DFT results

Within BEEF-vdW, the (11-20) face of Ag1 Mg1 Sr1 Zn1 in R3m (7.0 Å slab) is found to have an electron work function of 3.41 eV. A (100) film of Ba6CaMg (about 10 Å thick ({110} on the underlying tetragonal axes)) was studied in HSE06 hybrid DFT (remark: doubtful: this k-mesh is coarse for a metal), where its electron work function equals 2.41 eV.